First-principles data

SnSi9 (space group P2/c) was studied in DFT-r2SCAN, where its computed band gap equals 0.6 eV. CuBi₂LaO₄Br₂ (space group I4̄m2, No. 119) was studied in DFT-HSE06, where its computed band gap equals 1.7 eV.